First-principles data

r²SCAN+rVV10 predicts that trirutile Ta2VO6 (remark: not the ground state) has a largest local spin magnetic moment μ_spin of 2.208 Bohr magnetons.

DFT-PBEsol predicts that cubic Y2MnSe4 (space group #227) has a largest local spin magnetic moment μ_spin of 4.262 Bohr magnetons.

rSCAN predicts that a neutral As vacancy (next to 1 B) in Ga2B4As3Sb3 (space group P3m1) (36-atom cell) has a largest local spin magnetic moment μ_spin of 0.323 Bohr magnetons.

DFT-r2SCAN gives the (11-20) surface of RbLiRhF6 (space group P312) (5.3 Å film) a largest local spin magnetic moment μ_spin of 0.577 Bohr magnetons.

DFT-HSE06 predicts that rhombohedral La2ZnVO6(11-20) surface (space group #148) (5.6 Å film) (remark: doubtful: the result may have an error that comes from the set-up or the analysis) has a largest local spin magnetic moment μ_spin of 0.774 Bohr magnetons.

r²SCAN+D3(BJ)-ATM predicts that Mg15BiTe16 (space group I-43m) has a largest local spin magnetic moment μ_spin of 0.358 Bohr magnetons.

B3PW91 predicts that K2MnF5 (space group P4/mmm) (remark: not the ground state) has a largest local spin magnetic moment μ_spin of 3.743 Bohr magnetons.

TM predicts that rhombohedral Mn3Sn2S2 (space group #166) has a largest local spin magnetic moment μ_spin of 1.747 Bohr magnetons.

DFT-HSE06 gives the (11-20) surface of InNiO3 (space group R3c) (7.8 Å film) a largest local spin magnetic moment μ_spin of 1.100 Bohr magnetons.

BEEF-vdW predicts that trigonal SrMnTeO6(11-20) surface (space group #149) (7.6 Å film) has a largest local spin magnetic moment μ_spin of 2.688 Bohr magnetons.

DFT-HSE06 gives Fe2Pt3Ni3 (space group F222) a largest local spin magnetic moment μ_spin of 3.647 Bohr magnetons.

DFT-HSE06 predicts that a neutral Ga vacancy in In2GaSb3 (space group Cm) (30-atom cell) has a largest local spin magnetic moment μ_spin of 0.110 Bohr magnetons.

HISS predicts that a film, in (100) orientation, of RuIn3 (about 10 Å thick, with Tl for the outermost In) has a largest local spin magnetic moment μ_spin of 1.480 Bohr magnetons.

HISS gives the (100) surface plane of tetragonal PuOCl (plutonium oxide chloride) (space group #129) (5.9 Å film) a largest local spin magnetic moment μ_spin of 4.394 Bohr magnetons.

DFT-PBEsol gives FeB4 (space group P63/mmc) (remark: doubtful) a largest local spin magnetic moment μ_spin of 0.443 Bohr magnetons.

LC-ωPBE gives an oxygen-for-nitrogen substitution in triclinic VNCl4 (space group #2) (1 in 6) (remark: doubtful: differences from other cells or methods may come from unequal k-meshes, smearings or other settings) a largest local spin magnetic moment μ_spin of 0.846 Bohr magnetons.